According to r2SCAN meta-GGA, Ga at the Σ5 (210)/[001] symmetric tilt GB in body-centred cubic Mo (substitutional at the most open Mo site, one solute per 0.89 nm²) (remark: this method missed its lab check) has an E_seg relative to a substitutional site in bulk Mo (negative if bound) of -0.12 eV.
According to r2SCAN meta-GGA, Zr at the coincidence interface of Mo(110) with N-terminated TiN(111) (substituting on the most open Mo site, one solute atom per 0.98 nm², matched at 14:13 surface cells, rotated by 0.8°, TiN strained by 0.2% and -2.7%) (remark: not checked against measurements; an idealized interface, with no sites tried inside the TiN) has an E_seg relative to a substitutional site in bulk Mo (negative if bound) of -0.12 eV.